1. Ti2Ru3PtAl2 (P4/mmm): optB88-vdW density of states within about 0.2 eV of the Fermi level 0.279 states/eV per atom
2. Al2PdSrZn (I4mm): SCAN density of states within about 0.2 eV of the Fermi level 0.500 states/eV per atom
3. CoRuSi3V (R3m), biaxial ε∥ = -2%, (0001) plane: AM05 density of states within about 0.2 eV of the Fermi level 0.568 states/eV per atom
4. HfTiZn2 (P4mm), on the lattice of HfTiAg2: HSE06 density of states within about 0.2 eV of the Fermi level 0.401 states/eV per atom, mean Fermi velocity 4.982 10⁵ m/s
5. WSiC2 (R3m): r2SCAN density of states within about 0.2 eV of the Fermi level 0.382 states/eV per atom, mean Fermi velocity 3.507 10⁵ m/s, Drude plasma energy (mean over directions) 3.546 eV, Drude plasma energy (in the basal plane) 3.909 eV, Drude plasma energy (along c) 2.674 eV, resistivity times mean free path, ρλ (mean over directions) 16.19 10⁻¹⁶ Ω m²
6. AlRuTa (P-62m): HSE06 density of states within about 0.2 eV of the Fermi level 0.183 states/eV per atom
7. CaCuLa2 (R-3m): HSE06 density of states within about 0.2 eV of the Fermi level 1.158 states/eV per atom, mean Fermi velocity 2.071 10⁵ m/s
8. C2LaNY2 (P-3m1), biaxial ε∥ = -1%, (0001) plane: HSE06 density of states within about 0.2 eV of the Fermi level 0.812 states/eV per atom, energy relative to the unstrained cell 2.619 meV/atom, mean in-plane stress, positive in tension -2.501 GPa
9. CrNbWN3 (P3m1): r2SCAN+rVV10 (remark: not the ground state; doubtful) density of states within about 0.2 eV of the Fermi level 0.607 states/eV per atom
10. GaSeZr (P4/nmm): HSE06 density of states within about 0.2 eV of the Fermi level 0.365 states/eV per atom
11. SeTi3 (Cmcm): LDA density of states within about 0.2 eV of the Fermi level 0.815 states/eV per atom
12. AuCu3Zn4 (P4/mmm), with the lattice vectors of Pt3AuZn4: HSE06 density of states within about 0.2 eV of the Fermi level 0.245 states/eV per atom